Crystal	Symmetry	Case	Theory	Remark	Defect formation energy [eV]
Cd2HfZrO6	R3	neutral Zr-on-Cd antisite (site 2 of 2), 30-atom cell, from the pure elements	r2SCAN meta-GGA	doubtful: it includes the strain energy of another functional's geometry	-3.20
CdMg₂O₄Zn	P3m1, #156	neutral Zn vacancy defect (Vac_Zn), 32-atom cell, from the pure elements	SevenNet-l3i5 (machine-learned potential)	-	5.36
SnPbSi10Ge12	P1	neutral Si vacancy (site 5 of 10), 24-atom cell, from the pure elements	MACE-MPA-0 (machine-learned potential)	-	1.49
Al₂Ga₂O₈Si	C2/m, #12	neutral O vacancy defect (Vac_O) (next to 1 Al and 3 Ga), 39-atom cell, from the pure elements	MACE-MPA-0 (machine-learned potential)	-	6.46